## w-Zn0.67Mg0.33O with 8.33% In and 4.17% compensating vacancies on the cation sublattice, zero stress, one Zn26Mg16In4O48 special quasirandom structure (SQS)
HSE06 hybrid DFT results
remark: not checked against measurements
longitudinal wave velocity along the c axis at constant electric displacement: 5.83 km s⁻¹

## wurtzite-type GaN with scandium substituted on 33.3% of the cation sites, (0001) film, -2% biaxial strain, one Ga32Sc16N48 SQS
DFT-LDA results
remark: not checked against measurements
longitudinal wave velocity along the c axis at constant electric displacement: 7.44 km s⁻¹

## wurtzite-structure AlN containing 8.33 at.% magnesium and 8.33 at.% silicon relative to total cations, (0001) film, 0% biaxial strain, one Al40Mg4Si4N48 SQS
DFT-LDA results
remark: not checked against measurements
longitudinal wave velocity along the c axis at constant electric displacement: 10.73 km s⁻¹

## wurtzite-structure GaN containing 8.33 at.% calcium and 8.33 at.% hafnium relative to total cations, (0001) film, 0% biaxial strain, one Ga40Ca4Hf4N48 SQS
DFT (PBEsol) results
remark: not checked against measurements
longitudinal wave velocity along the c axis at constant electric displacement: 6.87 km s⁻¹